First-principles data

With DFT-r2SCAN, we obtain for an O atom (bonded to 1 In, 1 Ga and 2 Zn; 3.17 Å from the defect) at an O vacancy (charge +2; the missing O was bonded to 2 In, 1 Ga and 1 Zn; nearest metals Zn at 2.5 Å, In at 2.5 Å, Ga at 2.7 Å, In at 2.8 Å and Zn at 3.1 Å) in non-crystalline InGaZnO4 (remark: such values missed their lab check; a learned potential made the glass) a ¹⁷O C_Q of 3.34 MHz and an asymmetry parameter of the nuclear quadrupole interaction of 0.28.

Calculations on an O atom (bonded to 1 In and 3 Zn; 3.57 Å from the defect) at an O vacancy (charge 0; the missing O was bonded to 1 In and 2 Zn; nearest metals In at 1.7 Å, Zn at 1.7 Å, Zn at 2.6 Å, In at 3.5 Å and In at 3.6 Å) in a-InZnO (In:Zn = 5:1) with HSE06 on r²SCAN geometries (remark: such values missed their lab check; a learned potential made the glass) yield a ¹⁷O C_Q of -3.20 MHz.

Calculations on an O atom (bonded to 2 Ga and 1 Zn; 3.83 Å from the defect) at interstitial H (charge +1; as a hydroxyl; nearest metals Ga at 2.5 Å, Zn at 2.6 Å, In at 2.8 Å, In at 2.8 Å and In at 3.0 Å) in amorphous indium gallium zinc oxide with an atomic ratio of In:Ga:Zn = 2:2:1 with DFT-r2SCAN (remark: such values missed their lab check; a learned potential made the glass) yield a ¹⁷O C_Q of 4.03 MHz and an asymmetry parameter of the nuclear quadrupole interaction of 0.73.

With r²SCAN with semicore states, we obtain for an O atom (bonded to 1 In and 2 Zn at 1.85 to 2.15 Å) in amorphous In-Ga-Zn oxide (In:Ga:Zn = 2:1:3) (defect-free, quenched sample 1) (remark: such values missed their lab check; a learned potential made the glass) a ¹⁷O C_Q of -3.14 MHz.

Calculations on an O atom (bonded to 1 In and 2 Ga at 1.85 to 2.17 Å) in amorphous In-Ga-Zn oxide (In:Ga:Zn = 1:3:2) (defect-free, quenched sample 1) with r²SCAN with semicore states (remark: such values missed their lab check; a learned potential made the glass) yield a ¹⁷O C_Q of 5.06 MHz.

Calculations on an O atom (of a hydroxyl; neighbours Zn at 2.08 Å (which has 5 O), Zn at 2.15 Å (5 O), In at 2.32 Å (6 O); H at 0.966 Å; 0.97 Å from the defect) at interstitial H (charge +1; as a hydroxyl; nearest metals Zn at 2.5 Å, Zn at 2.5 Å, Zn at 2.5 Å, In at 2.6 Å and Zn at 3.1 Å) in amorphous indium gallium zinc oxide with an atomic ratio of In:Ga:Zn = 1:3:6 with HSE06 on r²SCAN geometries (remark: such values missed their lab check; a learned potential made the glass) yield a ¹⁷O C_Q of -5.89 MHz and an asymmetry parameter of the nuclear quadrupole interaction of 0.61.

Calculations on an O atom (bonded to 3 In and 1 Ga; 3.23 Å from the defect) at an O vacancy (charge 0; the missing O was bonded to 1 In and 2 Ga; nearest metals Ga at 2.0 Å, In at 2.1 Å, Ga at 2.3 Å, In at 2.4 Å and In at 3.2 Å) in a-InGaO (In:Ga = 2:1) with DFT-r2SCAN (remark: such values missed their lab check; a learned potential made the glass) yield a ¹⁷O C_Q of -2.21 MHz and an asymmetry parameter of the nuclear quadrupole interaction of 0.82.

Calculations on an O atom (bonded to 3 In and 1 Ga; 3.56 Å from the defect) at an O vacancy (charge +2; the missing O was bonded to 4 In; nearest metals In at 2.1 Å, In at 2.3 Å, In at 2.7 Å, In at 2.9 Å and In at 3.2 Å) in amorphous indium gallium zinc oxide with an atomic ratio of In:Ga:Zn = 10:1:1 with HSE06 on r²SCAN geometries (remark: such values missed their lab check; a learned potential made the glass) yield a ¹⁷O C_Q of 2.03 MHz.

With DFT-r2SCAN, we obtain for an O atom (bonded to 1 In and 3 Zn; 3.29 Å from the defect) at interstitial H (charge +1; as a hydroxyl; nearest metals In at 2.5 Å, In at 2.6 Å, Zn at 2.7 Å, In at 2.8 Å and Zn at 2.8 Å) in amorphous indium gallium zinc oxide with an atomic ratio of In:Ga:Zn = 1:1:2 (remark: such values missed their lab check; a learned potential made the glass) a ¹⁷O C_Q of 4.09 MHz and an asymmetry parameter of the nuclear quadrupole interaction of 0.36.

With HSE06 on r²SCAN geometries, we obtain for an O atom (bonded to 3 Zn; 2.60 Å from the defect) at interstitial H (charge -1; as H on metal; nearest metals Zn at 1.6 Å, Zn at 1.8 Å, Zn at 2.6 Å, Ga at 2.9 Å and Zn at 3.2 Å) in a-GaZnO (Ga:Zn = 1:5) (remark: such values missed their lab check; a learned potential made the glass; usually not the lowest form at this charge) a ¹⁷O C_Q of 4.44 MHz.

Calculations on an O atom (bonded to 3 In; 2.58 Å from the defect) at interstitial H (charge -1; as H on metal; nearest metals In at 1.8 Å, In at 2.2 Å, In at 2.5 Å, In at 3.0 Å and In at 3.1 Å) in a-InGaO (In:Ga = 3:1) with HSE06 on r²SCAN geometries (remark: such values missed their lab check; a learned potential made the glass; usually not the lowest form at this charge) yield a ¹⁷O C_Q of 4.86 MHz.

With HSE06 on r²SCAN geometries, we obtain for an O atom (neighbours Ga at 1.80 Å (which has 4 O), Zn at 2.04 Å (5 O), In at 2.07 Å (6 O); 2.8 Å from the defect) at interstitial H (charge -1; as H on metal; nearest metals Zn at 1.7 Å, In at 1.8 Å, In at 2.4 Å, In at 3.1 Å and Zn at 3.6 Å) in amorphous In-Ga-Zn oxide (In:Ga:Zn = 2:1:2) (remark: such values missed their lab check; a learned potential made the glass; usually not the lowest form at this charge) a ¹⁷O C_Q of -4.37 MHz and an asymmetry parameter of the nuclear quadrupole interaction of 0.65.

With DFT-r2SCAN, we obtain for an O atom (bonded to 2 In and 1 Ga; 3.05 Å from the defect) at an O vacancy holding one H (charge +1; as H on metal; the missing O was bonded to 1 In, 1 Ga and 1 Zn; nearest metals Ga at 1.7 Å, Zn at 2.1 Å, In at 2.1 Å, In at 3.6 Å and In at 3.8 Å) in amorphous indium gallium zinc oxide with an atomic ratio of In:Ga:Zn = 2:1:1 (remark: such values missed their lab check; a learned potential made the glass) a ¹⁷O C_Q of 5.38 MHz and an asymmetry parameter of the nuclear quadrupole interaction of 0.31.

With LAK on r²SCAN geometries, we obtain for an O atom (bonded to 2 In and 2 Zn; to 2 In and 1 Zn without the defect; 3.75 Å from the defect) at interstitial H (charge -1; as a hydroxyl; nearest metals Zn at 2.6 Å, In at 2.7 Å, In at 2.8 Å, Zn at 2.9 Å and In at 3.1 Å) in a-InZnO (In:Zn = 2:1) (remark: such values missed their lab check; a learned potential made the glass; it may ionize in a larger cell; metals trap two of the electrons, and in HSE06 such forms are almost never as stable as charge +1) a ¹⁷O C_Q of -1.87 MHz.

Calculations on an O atom (neighbours Ga at 1.86 Å (which has 5 O), Ga at 1.88 Å (6 O), In at 2.07 Å (4 O); 3.52 Å from the defect) at an O vacancy (charge 0; the missing O was bonded to 1 In and 3 Ga; nearest metals In at 1.5 Å, Ga at 1.6 Å, Ga at 2.7 Å, Ga at 2.7 Å and Ga at 3.1 Å) in a-InGaO (In:Ga = 1:1) with DFT-r2SCAN (remark: such values missed their lab check; a learned potential made the glass; includes a lasting rearrangement of the glass) yield a ¹⁷O C_Q of 4.22 MHz and an asymmetry parameter of the nuclear quadrupole interaction of 0.35.

Calculations on an O atom (bonded to 1 In and 3 Zn; 3.87 Å from the defect) at interstitial H (charge -1; as H on metal; nearest metals In at 1.8 Å, Zn at 1.9 Å, In at 2.5 Å, In at 2.8 Å and Zn at 2.8 Å) in amorphous In-Zn oxide (In:Zn = 1:1) with HSE06 on r²SCAN geometries (remark: such values missed their lab check; a learned potential made the glass; usually not the lowest form at this charge) yield a ¹⁷O C_Q of -1.53 MHz.

Calculations on an O atom (bonded to 4 In at 2.15 to 2.34 Å) in amorphous indium gallium zinc oxide with an atomic ratio of In:Ga:Zn = 3:1:2 (defect-free, quenched sample 7) with DFT-r2SCAN (remark: such values missed their lab check; a learned potential made the glass) yield a ¹⁷O C_Q of -1.62 MHz and an asymmetry parameter of the nuclear quadrupole interaction of 0.41.

With LAK on r²SCAN geometries, we obtain for an O atom (bonded to 4 Zn; 2.91 Å from the defect) at interstitial H (charge +1; as a hydroxyl; nearest metals Zn at 2.5 Å, Zn at 2.5 Å, Zn at 2.5 Å, Zn at 2.6 Å and Zn at 2.7 Å) in a-InZnO (In:Zn = 1:3) (remark: such values missed their lab check; a learned potential made the glass) a ¹⁷O C_Q of -3.07 MHz.

Calculations on an O atom (bonded to 2 In, 1 Ga and 1 Zn; 3.63 Å from the defect) at interstitial H (charge -1; as a hydroxyl; nearest metals Ga at 2.5 Å, Ga at 2.6 Å, Ga at 2.6 Å, In at 2.9 Å and In at 2.9 Å) in amorphous indium gallium zinc oxide with an atomic ratio of In:Ga:Zn = 2:3:1 with HSE06 on r²SCAN geometries (remark: such values missed their lab check; a learned potential made the glass; it may ionize in a larger cell; metals trap two of the electrons, and in HSE06 such forms are almost never as stable as charge +1) yield a ¹⁷O C_Q of -3.97 MHz.

With HSE06 on r²SCAN geometries, we obtain for an O atom (bonded to 1 In and 2 Ga at 1.88 to 2.11 Å) in amorphous indium gallium zinc oxide with an atomic ratio of In:Ga:Zn = 3:2:1 (defect-free, quenched sample 2) (remark: such values missed their lab check; a learned potential made the glass) a ¹⁷O C_Q of 4.67 MHz.

Calculations on an O atom (bonded to 3 Ga; 3.32 Å from the defect) at an O vacancy (charge 0; the missing O was bonded to 3 Ga; nearest metals Ga at 1.4 Å, Ga at 1.5 Å, Ga at 2.3 Å, Ga at 3.2 Å and Ga at 3.6 Å) in non-crystalline Ga2O3 with HSE06 on r²SCAN geometries (remark: such values missed their lab check; a learned potential made the glass) yield a ¹⁷O C_Q of 4.13 MHz.

With LAK on r²SCAN geometries, we obtain for an O atom (bonded to 4 In at 2.19 to 2.40 Å) in non-crystalline In2O3 (defect-free, quenched sample 2) (remark: such values missed their lab check; a learned potential made the glass) a ¹⁷O C_Q of 2.28 MHz.

Calculations on an O atom (bonded to 1 In, 1 Ga and 1 Zn; 3.04 Å from the defect) at an O vacancy (charge 0; the missing O was bonded to 1 In, 1 Ga and 1 Zn; nearest metals In at 1.1 Å, Zn at 1.8 Å, Ga at 2.9 Å, Zn at 3.1 Å and Zn at 3.3 Å) in amorphous indium gallium zinc oxide with an atomic ratio of In:Ga:Zn = 1:1:4 with HSE06 on r²SCAN geometries (remark: such values missed their lab check; a learned potential made the glass) yield a ¹⁷O C_Q of 4.26 MHz.

Calculations on an O atom (bonded to 1 In and 2 Ga; 3.72 Å from the defect) at an O vacancy holding one H (charge +1; as H on metal; the missing O was bonded to 1 In and 2 Ga; nearest metals Ga at 1.9 Å, In at 2.0 Å, Ga at 2.9 Å, In at 3.1 Å and Zn at 3.3 Å) in amorphous indium gallium zinc oxide with an atomic ratio of In:Ga:Zn = 1:2:1 with LAK on r²SCAN geometries (remark: such values missed their lab check; a learned potential made the glass; includes a lasting rearrangement of the glass) yield a ¹⁷O C_Q of 5.57 MHz.